Calculated properties

Q: What does DFT (r2SCAN) give for a (100) slab of PtGaIrTeS2 (P21)?
A: The ionization potential is 5.29 eV.